{"compound": "Al₂YLaO₆", "space_group": "Imm2, No. 44", "method": "WC", "ΔH_f [eV per atom]": -3.49}
{"compound": "Co₆GeSi₅", "space_group": "Pmm2, No. 25", "method": "PBE", "remark": "doubtful: it includes the strain energy of another functional's geometry", "ΔH_f [eV per atom]": -0.31}
{"compound": "CdZnS2", "space_group": "P3m1", "method": "PET-OMat-S+D3(BJ) (machine-learned potential)", "ΔH_f [eV per atom]": -0.75}
{"compound": "Fe₂Pt", "space_group": "P-3m1, No. 164", "method": "r2SCAN", "remark": "doubtful: it includes the strain energy of another functional's geometry", "ΔH_f [eV per atom]": -0.11}